First-principles data

Task: estimate the r²SCAN+D3(BJ) result for tetragonal CuAu2PS4 in I-4, No. 82.
Answer: theoretical band gap 0.6 eV

Task: estimate the PET-MAD-S 1.6 (machine-learned potential) result for tetragonal Ca-Al-Ga compound CaAl2Ga4 in I4/mmm, No. 139.
Answer: formation energy -0.1 eV per atom